Calculated properties

[r2SCAN] ordered Sr0.5Ca0.5O2 (space group No. 12): formation energy relative to the convex hull = 37 meV/atom, cohesive energy of the solid = 4.63 eV/atom, density ρ = 3.87 g/cm³
[PBEsol] MnB4 (space group Pnnm): ħω_p for each spin channel = 1.9 eV, per-spin electronic density of states D(EF) = 0.041 per eV per atom, spin-resolved e–ph coupling parameter, either spin = 0.35, transport EPC parameter in each spin channel = 0.29
[r2SCAN] IrSn2 (space group No. 225), for T = 600 K: frequency below which phonons contribute 50% of κL = 63 cm-1, frequency below which phonons contribute 90% of κL = 136 cm-1
[r2SCAN] NdEr3S6 (space group No. 11), for T = 300 K: cubic-to-harmonic force ratio in percent at classical thermal displacements = 17, Γ_4ph as a percentage of Γ_total for heat-carrying phonons = 4, percentage of lattice thermal conductivity from wave-like tunnelling = 6